Computed values

We ran DFT-LDA on PtS4Se2V2 in C2/m, No. 12 (remark: doubtful: it includes the strain energy of another functional's geometry) and found that its formation energy is -0.76 eV per atom.
We ran DFT-LDA on Rb2AgAlCl6 in Fm-3m (remark: doubtful: it includes the strain energy of another functional's geometry) and found that its formation energy is -1.69 eV per atom.
When Ru5Ta in Cmmm, No. 65 is calculated with PET-OMat-S (machine-learned potential), the formation energy is -0.07 eV per atom.
When C4MoTi2V in R3m, No. 160 is calculated with r2SCAN meta-GGA, the formation energy is -0.67 eV per atom.
When Ag3Cl6CuNa2 in C2, No. 5 is calculated with DFT-LDA (remark: doubtful: it includes the strain energy of another functional's geometry), the formation energy is -0.94 eV per atom.
We ran PET-OMAD-S (machine-learned potential) on Cl4HgPbTl2 in C2/m, No. 12 and found that its formation energy is -0.89 eV per atom.
When Cr2Li3MoO6 in C2/m, No. 12 is calculated with r2SCAN meta-GGA (remark: doubtful), the formation energy is -2.26 eV per atom.
We ran GGA-PBEsol on Al3As2B3P4 in P3m1, No. 156 and found that its formation energy is -0.14 eV per atom.
We ran GGA-PBEsol on MoSi6Zr in P4/mmm, No. 123 and found that its formation energy is -0.08 eV per atom.
When GeLaZn in P6/mmm, No. 191 is calculated with HSE06 hybrid DFT (remark: doubtful: it includes the strain energy of another functional's geometry), the formation energy is -0.56 eV per atom.
We ran DFT-LDA on Al3As4In2P in I-4m2, No. 119 and found that its formation energy is -0.39 eV per atom.
We ran r2SCAN+rVV10 on SnPtS2Se2 in C2/m and found that its formation energy is -0.48 eV per atom.